With DFT-r2SCAN, we obtain for YWN2 (space group Pnma) a formation enthalpy of -1.25 eV/atom. Calculations on HfZrO (space group No. 14) with DFT-r2SCAN yield a formation enthalpy of -1.94 eV/atom. With r²SCAN+rVV10, we obtain for Ag3Pb2Cl7 (space group Cm) a formation enthalpy of -1.06 eV/atom. With DFT-r2SCAN, we obtain for BaRh5P2 (space group Immm) a formation enthalpy of -0.73 eV/atom. Calculations on Cu2SiSe3 (space group No. 9) with r²SCAN+rVV10 yield a formation enthalpy of -0.34 eV/atom. Calculations on KGaTe2 (space group No. 122) with DFT-HSE06 yield a formation enthalpy of -0.79 eV/atom. With DFT-HSE06, we obtain for NdSc(PO4)2 (space group No. 119) a formation enthalpy of -3.04 eV/atom. With DFT-r2SCAN, we obtain for PrPtSn (space group P-62m) a formation enthalpy of -1.12 eV/atom. With DFT-r2SCAN, we obtain for Sc2Zr5O13 (space group R3) a formation enthalpy of -3.73 eV/atom. Calculations on ordered CdTe0.5Se0.5 (space group No. 160) with r²SCAN+rVV10 yield a formation enthalpy of -0.60 eV/atom. Calculations on Na3Sr3Zn (space group No. 44) with DFT-r2SCAN yield a formation enthalpy of 0.04 eV/atom. With DFT-r2SCAN, we obtain for Ca2In3Sn3 (space group R-3m) a formation enthalpy of -0.38 eV/atom. Calculations on Tb2Al (space group No. 62) with DFT-r2SCAN yield a formation enthalpy of -0.35 eV/atom. Calculations on Sc5MgIn2 (space group Amm2) with DFT-r2SCAN yield a formation enthalpy of -0.34 eV/atom. Calculations on Cr (space group Pm-3n) with DFT-r2SCAN yield a formation enthalpy of 0.35 eV/atom. Calculations on GaGeSb (space group No. 164) with r²SCAN+rVV10 yield a formation enthalpy of -0.05 eV/atom. With r²SCAN+rVV10, we obtain for Sb4Te2Se (space group R-3m) a formation enthalpy of -0.14 eV/atom. When Ca3Al2O6 (Pa-3) is measured, the formation enthalpy is -861 kcal/mol (298 K). With r²SCAN+rVV10, we obtain for Ca3Al2O6 (space group No. 166) a formation enthalpy of -3.24 eV/atom. Calculations on alpha-BiNbO4 with HSE06+D3 yield a formation enthalpy of -2.14 eV/atom. With DFT-HSE06, we obtain for inverse spinel Cd2SnO4 (space group No. 74) a formation enthalpy of -1.34 eV/atom. Calculations on MAX-phase Zr2GaC with DFT-r2SCAN yield a formation enthalpy of -0.83 eV/atom. With DFT-r2SCAN, we obtain for NdHfSbO6 (space group No. 149) a formation enthalpy of -2.92 eV/atom. Calculations on Lu3CuO6 (space group P-1) with DFT-HSE06 yield a formation enthalpy of -2.84 eV/atom. Calculations on Y2PdSb2 (space group No. 186) with DFT-r2SCAN yield a formation enthalpy of -1.26 eV/atom. With DFT-r2SCAN, we obtain for AgIn3 (space group No. 166) a formation enthalpy of 0.01 eV/atom. Calculations on ScInTe3 (space group No. 36) with DFT-HSE06 yield a formation enthalpy of -0.93 eV/atom. With DFT-r2SCAN, we obtain for Tb2MgSe4 (space group No. 227) a formation enthalpy of -1.99 eV/atom. With r²SCAN+rVV10, we obtain for Bi2MnS4 (space group C2/m) a formation enthalpy of -0.64 eV/atom. With DFT-HSE06, we obtain for Ca3Ga2Sn2SiO12 (space group No. 142) a formation enthalpy of -2.48 eV/atom. Calculations on Ca2Cu3Ga6 (space group No. 167) with DFT-r2SCAN yield a formation enthalpy of -0.36 eV/atom. Calculations on Ti2SnO6 (space group No. 162) with r²SCAN+rVV10 yield a formation enthalpy of -2.87 eV/atom. With vdW-DF-cx, we obtain for Sc4In3Al (space group P4/mmm) a formation enthalpy of -0.49 eV/atom.